First-principles data

| formula | system | method | remark | initial-state O 1s core-level binding energy shift relative to the O average in the defect-free film [eV] | initial-state O 1s core-level binding energy shift relative to the same atom in the defect-free structure [eV] |
|---|---|---|---|---|---|
| am-InGaZnO4 | O atom (bonded to 1 In, 2 Ga and 1 Zn; 2.71 Å from the defect) at an O vacancy holding one H (charge -1; as H on metal; the missing O was bonded to 2 In and 1 Ga; nearest metals In at 1.9 Å, In at 2.5 Å, Ga at 3.1 Å, Ga at 3.7 Å and Ga at 3.8 Å) | r2SCAN meta-GGA | not checked against measurements; a learned potential made the glass; it may ionize in a larger cell; metals trap two of the electrons, and in HSE06 such forms are almost never as stable as charge +1; without the cell's charged background, about 0.2 eV higher per unit of positive charge; with the core hole its sign may differ | 0.59 | 0.04 |